Simulation summary

- molybdenum ditelluride (MoTe2), 2D sheet, -0.5% biaxial strain in its plane: PBE calculated lowest direct band-gap energy E_dir 1.096 eV